r2SCAN gives La4ZnGeO (space group Cmcm) an ε″ (interband, 3 eV) of 9.5 and an ε″ (interband, 5 eV) of 6.0. r²SCAN+rVV10 gives KNa2Sn2I7 (space group Imm2) a volume of 41 A^3/atom. r²SCAN+rVV10 gives KTi3Bi5 (space group P6/mmm) a number of electrons in occupied 6p states per Bi atom of 3.5 and a Bi 6p-band center vs. EF (occupied states) of -2.57 eV. r²SCAN+rVV10 gives BaCa5Te6 (space group C2/m) an elastic stiffness C46 of 9.8 GPa. r2SCAN predicts that BaCaMo2O8 (space group I-4m2) has a number of electrons in occupied 5p states per Ba atom of 5.9, a mean energy of the filled barium 5p states measured from the valence band edge of -8.99 eV, a number of electrons in occupied 4d states per Mo atom of 3.4, a mean energy of the filled molybdenum 4d states measured from the valence band edge of -3.21 eV, a number of electrons in occupied 2p states per O atom of 4.9 and a mean energy of the filled oxygen 2p states measured from the valence band edge of -1.51 eV. r2SCAN predicts that Lu2FeC4 (space group Ibam) has a bulk elastic modulus of 164 GPa. r2SCAN predicts that Sr2Pd3ZnAl4 (space group P-4m2) has a density of states at the Fermi energy of 0.51 per eV per atom. r2SCAN predicts that Mg3Ir2PdIn3 (space group P-62m) has a Bader volume averaged over Mg sites of 5.9 Å^3, a Bader volume averaged over Ir sites of 29.7 Å^3, a Bader volume averaged over Pd sites of 22.4 Å^3 and a Bader volume averaged over In sites of 20.8 Å^3.